Compound & Symmetry & measured & Method & n & Birefringence δ \\
\hline
orthorhombic MgB4 (magnesium tetraboride) & Pnma, No. 62 & - & r²SCAN, of the electrons alone, at long wavelengths & 3.246 & 0.568 \\
monoclinic ZnMoO4 (zinc molybdenum oxide) & P2/c, No. 13 & - & LDA, of the electrons alone & 2.507 & 0.238 \\
La3CuSnSe7 & P63 & - & r²SCAN, of the electrons alone, at long wavelengths & 2.823 & 0.034 \\
PbF2 & Fm-3m & refractive index = 1.73 (cubic, at 2000 nm) & r²SCAN, of the electrons alone, at long wavelengths & 1.782 & 0.000 \\
orthorhombic LiB6C & Amm2, No. 38 & - & r²SCAN, of the electrons alone, at long wavelengths & 2.664 & 0.468 \\
monoclinic Na3NbO4 (trisodium niobate) & C2/m, No. 12 & - & r²SCAN, of the electrons alone, at long wavelengths & 1.873 & 0.340 \\
scheelite lutetium vanadate & - & - & r²SCAN, of the electrons alone, at long wavelengths & 2.201 & 0.115 \\
monoclinic K2LiVO4 & C2/m, No. 12 & - & r²SCAN, of the electrons alone, at long wavelengths & 1.668 & 0.031 \\
monoclinic Li3Sb(BO3)2 & P21/c, No. 14 & - & r²SCAN, of the electrons alone, at long wavelengths & 1.927 & 0.080 \\
post-aragonite strontium carbonate & Pmmn, No. 59 & SrCO3 (aragonite type, Pnma): refractive index = 1.62 (average over the principal directions); SrCO3 (strontianite, Pnma): size of the birefringence = 0.148 (at 589 nm) & r²SCAN, of the electrons alone, at long wavelengths & 1.716 & 0.178 \\
orthorhombic BaSrNp2N6 & I222, No. 23 & - & r²SCAN, of the electrons alone, at long wavelengths & 3.446 & 0.948 \\
tetragonal BaSO4 (barium sulphate) & I41/amd, No. 141 & BaSO4 (barite, Pnma): refractive index = 1.637 (at 589 nm, mean index); BaSO4 (baryte, Pnma): size of the birefringence = 0.012 (single crystal, at 589 nm) & r²SCAN, of the electrons alone, at long wavelengths & 1.669 & 0.019 \\
LiCuF4 & I4/mcm & - & r²SCAN, of the electrons alone & 1.735 & 0.133 \\
tetragonal ScTaS4 & I-4, No. 82 & - & r²SCAN, of the electrons alone, at long wavelengths & 2.188 & 0.118 \\
monoclinic Cd3UO6 & P21/c, No. 14 & - & r²SCAN, of the electrons alone, at long wavelengths & 2.217 & 0.060 \\
rock-salt lead monotelluride & - & refractive index = 5.5 (at 10600 nm, 298 K) & PBEsol, of the electrons alone, at long wavelengths & 5.510 & 0.000 \\
NaCdF3 & R3c & - & r²SCAN, of the electrons alone, at long wavelengths & 1.482 & 0.003 \\
tetragonal Be2SiSe4 & I-4, No. 82 & - & r²SCAN, of the electrons alone & 2.483 & 0.018 \\
trigonal Bi2TeS2 & P3m1, No. 156 & - & r²SCAN, of the electrons alone, at long wavelengths & 3.580 & 1.200 \\
half-Heusler ScNiSb & - & - & r²SCAN, of the electrons alone, at long wavelengths & 4.080 & 0.000 \\
cryolite (sodium aluminum hexafluoride) & - & refractive index = 1.3389 (cryolite, at 589 nm, anisotropic crystal), size of the birefringence = 0.001 (cryolite, monoclinic, at 589 nm, maximum birefringence) & r²SCAN, of the electrons alone, at long wavelengths & 1.356 & 0.002 \\
orthorhombic Li2TiSiO5 (lithium titanosilicate) & Pmn21, No. 31 & - & r²SCAN, of the electrons alone, at long wavelengths & 1.827 & 0.056 \\
CTGS (calcium tantalum gallium silicate) & - & - & r²SCAN, of the electrons alone, at long wavelengths & 1.810 & 0.068 \\
orthorhombic Rb2Li2ZrTe4 & Ibam, No. 72 & - & r²SCAN, of the electrons alone, at long wavelengths & 2.140 & 0.138 \\